First-principles data

We ran vdW-DF-C09 on W2MoReS8 in P-6m2 and found that its density of states within about 0.4 eV of the Fermi level is 0.252 states/eV per atom.
Experiment gives unstrained BaTiO3 (P4mm) an electron mass of 6.5 m_e. When cubic BaTiO3 (-4.5% equibiaxial strain in (110)) is calculated with DFT (PBEsol), the electron effective mass is 0.50 m_e.